First-principles data

Q: What does r²SCAN molecular dynamics give for one impact of a neutral 25 eV Ar atom on initially bare TiN(100), after 5.6 exchanges per nm² of N for O (along the surface normal, projectile path 1.02 Å from O at the top and 1.35 Å from Ti 0.2 Å down from the top, 0 K slab, depths from the highest atom of the host, negative above it) (remark: one trajectory, not a mean)?
A: The instantaneous depth of the bombarding particle 1.2 fs into the trajectory is -3.82 Å, the instantaneous depth of the bombarding particle 7.1 fs into the trajectory is -3.17 Å, the instantaneous depth of the bombarding particle 13 fs into the trajectory is -2.52 Å, the instantaneous depth of the bombarding particle 18.9 fs into the trajectory is -1.88 Å, the instantaneous depth of the bombarding particle 26.3 fs into the trajectory is -1.16 Å and the instantaneous depth of the bombarding particle 31.9 fs into the trajectory is -0.76 Å.

Task: estimate the r²SCAN molecular dynamics result for one impact of a neutral 4 eV Xe atom on uncovered Pt(111) substrate (incidence angle 45° from the surface normal, impact parameters 0.89 and 1.11 Å to two top-layer Pt atoms, slab at 0 K, depth measured from the topmost host atom, positive inward) (remark: one trajectory, not a mean).
Answer: instantaneous depth of the bombarding particle 148.4 fs into the trajectory -2.06 Å, instantaneous depth of the bombarding particle 178.4 fs into the trajectory -2.19 Å, instantaneous depth of the bombarding particle 214.4 fs into the trajectory -2.60 Å, instantaneous depth of the bombarding particle 250.4 fs into the trajectory -3.06 Å, instantaneous depth of the bombarding particle 322.4 fs into the trajectory -4.00 Å and instantaneous depth of the bombarding particle 358.4 fs into the trajectory -4.46 Å

Task: estimate the r²SCAN molecular dynamics result for one impact of a neutral 25 eV Ar atom on hydroxylated monoclinic HfO2(001), with 7.6 bridging OH per nm², after adding 7.6 HF per nm² (normal impact, in-plane distance from the aim point 1.80 Å for H (height 0.1 Å) and 0.96 Å for F (depth 0.9 Å), sample at 0 K, depths referenced to the topmost host atom, negative outward) (remark: one trajectory, not a mean).
Answer: instantaneous depth of the bombarding particle 39.6 fs into the trajectory 0.66 Å, instantaneous depth of the bombarding particle 59.1 fs into the trajectory 1.15 Å, instantaneous depth of the bombarding particle 130.5 fs into the trajectory 0.46 Å, instantaneous depth of the bombarding particle 189.2 fs into the trajectory -0.75 Å, instantaneous depth of the bombarding particle 214.9 fs into the trajectory -1.35 Å and instantaneous depth of the bombarding particle 263.4 fs into the trajectory -2.56 Å

Q: What does r²SCAN molecular dynamics give for one impact of a neutral 50 eV Ar atom on low-quartz SiO$_2$(0001) with 2.8 HCl per nm² in addition to 9.7 geminal silanols per nm² (incident along the normal, on a line that passes 1.88 Å from Cl 2.1 Å above the top and 0.48 Å from H 0.6 Å above the top, slab at 0 K, depths below the host's highest atom, negative above it) (remark: the slab is thin for this impact; one trajectory, not a mean)?
A: The instantaneous depth of the bombarding particle 0.8 fs into the trajectory is -5.31 Å, the instantaneous depth of the bombarding particle 5 fs into the trajectory is -4.66 Å, the instantaneous depth of the bombarding particle 9.2 fs into the trajectory is -4.01 Å, the instantaneous depth of the bombarding particle 13.4 fs into the trajectory is -3.37 Å, the instantaneous depth of the bombarding particle 17.6 fs into the trajectory is -2.73 Å and the instantaneous depth of the bombarding particle 22 fs into the trajectory is -2.10 Å.